amorphous HfO₂ layer between (001)-oriented TiN electrodes, interstitial H (1.6 Å into the amorphous HfO2 from the electrode's outer plane; nearest its centre are H at 0.0 Å, Ti at 1.8 Å and Hf at 2.0 Å) in a stack by PBEsol on r2SCAN geometries (remark: atoms' shifts narrowly missed their lab check; one small model of the interface; the stack has a lower, rebuilt form; includes a wider rearrangement of the stack; atoms move off their sites) => defect-induced initial-state Ti 2p CLS of a single atom at 3.2 Å from the centre of the defect 0.06 eV, defect-induced initial-state O 1s CLS of a single atom at 3.3 Å from the centre of the defect 0.08 eV, defect-induced initial-state Ti 2p CLS of a single atom at 3.5 Å from the centre of the defect 0.04 eV, defect-induced initial-state Ti 2p CLS of a single atom at 3.6 Å from the centre of the defect 0.06 eV
TiN(111)/o-Hf₀.₅Zr₀.₅O₂/TiN(111) capacitor with 5.6 excess O atoms/nm², La on Ti's site (0.3 Å outside the electrode's outer plane that the polarization points towards; nearest its centre are La at 0.0 Å, N at 2.4 Å and O at 2.4 Å) in a stack by PBEsol on r2SCAN geometries (remark: atoms' shifts narrowly missed their lab check; one small model of the interface; the oxide has a head-to-head domain wall) => initial-state Ti 2p core-electron binding energy shift (ΔCEBE) induced by the defect on one atom lying 3.2 Å from its centre, the highest in value of 4 classes at that radius 0.20 eV